Formula, Symmetry, Functional, Atomic volume [Å^3/atom]
GaInCa6O2, "Fm-3m, no. 225", MACE-MPA-0 (machine-learned potential), 23.0